[r2SCAN] magnesium impurity at the (11-21)[1-100] symmetric tilt boundary in hexagonal close-packed ruthenium, solute replacing Ru at 3.2 Å from the GB plane, coverage of 1 atom per 0.84 nm² (remark: this method missed its lab check): segregation energy from a substitutional site in bulk Ru (negative if bound) = -0.15 eV